Simulation summary

With r2SCAN+rVV10 with HSE06 band edges, we obtain for rhombohedral LiPb (101̄1) on a h-YInO₃ (101̄0) substrate (remark: this method failed a lab check: a barrier's change between two metals on one substrate) an n-type SBH of 0.16 eV and a p-type SBH of 3.41 eV.
Calculations on an amorphous Ti₀.₆Er₀.₄O₁.₈ gate dielectric on GaN with r2SCAN with hybrid band edges (remark: a learned potential made the glass; this method failed a lab check: barrier for electrons; 4f levels left out) yield an electron barrier from the semiconductor into the insulator of 0.948 eV.
With r2SCAN+rVV10 with HSE06 band edges, we obtain for Mo(110) on LiTaO3(10−10) (lithium niobate structure) an n-type SBH of 0.93 eV.
With r2SCAN+rVV10 with HSE06 band edges, we obtain for cubic LaZn (110) on a monoclinic ScAl₃N₄ (010) [wurtzite (11-20)] substrate (remark: this method failed a lab check: a barrier's change between two metals on one substrate) an n-type SBH of 1.93 eV and a p-type SBH of 3.11 eV.
Calculations on FeB₄ on top of AlN (101̄0) with r2SCAN with HSE06 band edges (remark: this method failed its lab check) yield an n-type SBH of 2.74 eV and a p-type SBH of 2.87 eV.
Calculations on AuPb₂ on top of AlGaSb₂ (110) with r2SCAN with HSE06 band edges (remark: this method failed its lab check) yield an n-type SBH of 0.57 eV and a p-type SBH of 0.28 eV.
Calculations on Cr on top of BP (001) with r2SCAN with HSE06 band edges (remark: this method failed a lab check: a barrier's change between two contacts on one III–V crystal; this method failed a lab check: a barrier's change between two nitrides or other such compounds on Si or Ge) yield an n-type SBH of 0.95 eV and a p-type SBH of 1.00 eV.
Calculations on As substituting for Si at the Ti₅Si₃(0001)/Si(111) interface (2D concentration of 1.95×10¹⁴ atoms per cm²) with DFT-r2SCAN (remark: another sort of site lies lower; an idealized interface; this method failed its lab check) yield an electron barrier height of 0.48 eV and a hole barrier height of 0.30 eV.